Calculated properties

[DFT (r2SCAN)] amorphous In-Ga-Zn-O (In:Ga:Zn = 2:1:1), O atom (bonded to 1 In, 1 Ga and 1 Zn; 2.69 Å from the defect) at an O vacancy (charge 0; the missing O was bonded to 1 In and 2 Ga; nearest metals In at 1.5 Å, Ga at 1.7 Å, Ga at 2.8 Å, Zn at 3.2 Å and Zn at 3.3 Å) (remark: such values missed their lab check; a learned potential made the glass): oxygen-17 quadrupolar coupling C_Q = -2.80 MHz, electric field gradient asymmetry parameter = 0.62
[r2SCAN with semicore states] InGaZnO₄ in a low-density amorphous state at 4.75 g/cm³, O atom (bonded to 1 In and 2 Ga at 1.83 to 2.23 Å), defect-free, quenched sample 6 (remark: such values missed their lab check; a learned potential made the glass): oxygen-17 quadrupolar coupling C_Q = 5.59 MHz
[LAK on r2SCAN geometries] amorphous gallium zinc oxide with an atomic Ga:Zn ratio of 1:1, O atom (bonded to 4 Zn at 1.96 to 2.09 Å), defect-free, quenched sample 2 (remark: such values missed their lab check; a learned potential made the glass): oxygen-17 quadrupolar coupling C_Q = 0.97 MHz
[DFT (r2SCAN)] amorphous In-Ga-Zn-O (In:Ga:Zn = 3:2:1), O atom (bonded to 2 In and 1 Ga; 3.44 Å from the defect) at interstitial H (charge -1; as a hydroxyl; nearest metals In at 2.6 Å, In at 2.7 Å, In at 2.9 Å, In at 2.9 Å and Ga at 3.2 Å) (remark: such values missed their lab check; a learned potential made the glass; it may ionize in a larger cell; metals trap two of the electrons, and in HSE06 such forms are almost never as stable as charge +1): oxygen-17 quadrupolar coupling C_Q = 4.77 MHz, electric field gradient asymmetry parameter = 0.21
[DFT (r2SCAN)] amorphous In-Ga-Zn-O (In:Ga:Zn = 4:1:1), O atom (bonded to 4 In; 2.07 Å from the defect) at interstitial H (charge -1; as a hydroxyl; nearest metals In at 2.4 Å, In at 2.5 Å, In at 2.8 Å, In at 2.9 Å and In at 2.9 Å) (remark: such values missed their lab check; a learned potential made the glass; it may ionize in a larger cell; metals trap two of the electrons, and in HSE06 such forms are almost never as stable as charge +1; includes a lasting rearrangement of the glass): oxygen-17 quadrupolar coupling C_Q = 2.81 MHz, electric field gradient asymmetry parameter = 0.30
[HSE06 on r2SCAN geometries] amorphous Ga2O3, O atom (bonded to 3 Ga; 3.35 Å from the defect) at an O vacancy holding one H (charge -1; as H on metal; the missing O was bonded to 3 Ga; nearest metals Ga at 1.7 Å, Ga at 1.8 Å, Ga at 2.5 Å, Ga at 3.0 Å and Ga at 3.7 Å) (remark: such values missed their lab check; a learned potential made the glass; metals trap two of the electrons, and in HSE06 such forms are almost never as stable as charge +1): oxygen-17 quadrupolar coupling C_Q = 5.98 MHz
[LAK on r2SCAN geometries] amorphous In-Ga-Zn-O (In:Ga:Zn = 1:3:6), O atom (bonded to 1 In, 1 Ga and 1 Zn; 2.84 Å from the defect) at an O vacancy holding two H (charge +2; as one H on metal and a hydroxyl; the missing O was bonded to 1 Ga and 3 Zn; nearest metals Ga at 1.8 Å, Zn at 2.1 Å, Zn at 2.3 Å, Zn at 2.8 Å and Zn at 3.3 Å) (remark: such values missed their lab check; a learned potential made the glass; the structure isn't a minimum in HSE06): oxygen-17 quadrupolar coupling C_Q = 5.03 MHz
[LAK on r2SCAN geometries] amorphous In-Ga-Zn-O (In:Ga:Zn = 5:1:6), O atom (bonded to 1 In and 2 Zn at 1.92 to 2.04 Å), defect-free, quenched sample 1 (remark: such values missed their lab check; a learned potential made the glass; the sign means little, as η is near 1): oxygen-17 quadrupolar coupling C_Q = -2.17 MHz
[DFT (r2SCAN)] amorphous indium zinc oxide with an atomic In:Zn ratio of 1:5, O atom (bonded to 1 In and 3 Zn; 2.42 Å from the defect) at interstitial H (charge -1; as H on metal; nearest metals Zn at 1.6 Å, Zn at 1.7 Å, Zn at 2.7 Å, Zn at 2.8 Å and In at 2.8 Å) (remark: such values missed their lab check; a learned potential made the glass; usually not the lowest form at this charge): oxygen-17 quadrupolar coupling C_Q = 2.28 MHz, electric field gradient asymmetry parameter = 0.62
[LAK on r2SCAN geometries] amorphous indium gallium oxide with an atomic In:Ga ratio of 3:1, O atom (bonded to 3 In and 1 Ga at 1.86 to 2.38 Å), defect-free, quenched sample 3 (remark: such values missed their lab check; a learned potential made the glass): oxygen-17 quadrupolar coupling C_Q = 1.85 MHz
[DFT (r2SCAN)] amorphous In-Ga-Zn-O (In:Ga:Zn = 3:1:2), O atom (bonded to 2 In, 1 Ga and 1 Zn; 2.86 Å from the defect) at an O vacancy (charge +2; the missing O was bonded to 3 In and 1 Zn; nearest metals In at 2.4 Å, In at 2.4 Å, In at 2.4 Å, Zn at 2.9 Å and In at 3.2 Å) (remark: such values missed their lab check; a learned potential made the glass): oxygen-17 quadrupolar coupling C_Q = -3.93 MHz, electric field gradient asymmetry parameter = 0.34
[HSE06 on r2SCAN geometries] amorphous In-Ga-Zn oxide (In:Ga:Zn = 1:4:1), O atom (of a hydroxyl; neighbours Ga at 1.85 Å (which has 4 O), In at 2.11 Å (5 O); H at 1.020 Å; 1.02 Å from the defect) at interstitial H (charge +1; as a hydroxyl; nearest metals In at 2.4 Å, Ga at 2.5 Å, Ga at 2.6 Å, Ga at 2.8 Å and Ga at 3.0 Å) (remark: such values missed their lab check; a learned potential made the glass): oxygen-17 quadrupolar coupling C_Q = 5.67 MHz, electric field gradient asymmetry parameter = 0.51
[HSE06 on r2SCAN geometries] amorphous In-Ga-Zn-O (In:Ga:Zn = 1:2:1), O atom (bonded to 2 In and 2 Zn; 2.94 Å from the defect) at an O vacancy (charge 0; the missing O was bonded to 2 Ga and 1 Zn; nearest metals Ga at 1.5 Å, Ga at 1.6 Å, Zn at 2.1 Å, Zn at 3.4 Å and Ga at 3.5 Å) (remark: such values missed their lab check; a learned potential made the glass): oxygen-17 quadrupolar coupling C_Q = 2.13 MHz
[DFT (r2SCAN)] amorphous form of In₂O₃, O atom (bonded to 3 In; to 4 In without the defect; 2.79 Å from the defect) at an O vacancy (charge +2; the missing O was bonded to 3 In; nearest metals In at 2.2 Å, In at 2.4 Å, In at 2.6 Å, In at 3.2 Å and In at 3.6 Å) (remark: such values missed their lab check; a learned potential made the glass): oxygen-17 quadrupolar coupling C_Q = 5.39 MHz, electric field gradient asymmetry parameter = 0.26
[DFT (r2SCAN)] amorphous In-Ga-Zn-O (In:Ga:Zn = 1:3:2), O atom (bonded to 2 Ga and 1 Zn; 3.81 Å from the defect) (the higher in coupling of 2 such) at an O vacancy holding one H (charge -1; as H on metal; the missing O was bonded to 3 Ga; nearest metals Ga at 1.4 Å, In at 2.1 Å, Zn at 2.4 Å, Ga at 3.3 Å and Ga at 3.4 Å) (remark: such values missed their lab check; a learned potential made the glass; metals trap two of the electrons, and in HSE06 such forms are almost never as stable as charge +1): oxygen-17 quadrupolar coupling C_Q = 5.50 MHz, electric field gradient asymmetry parameter = 0.04
[r2SCAN with semicore states] amorphous In-Ga-Zn oxide (In:Ga:Zn = 1:1:2), O atom (bonded to 2 In and 1 Ga at 1.85 to 2.22 Å), defect-free, quenched sample 5 (remark: such values missed their lab check; a learned potential made the glass): oxygen-17 quadrupolar coupling C_Q = 5.74 MHz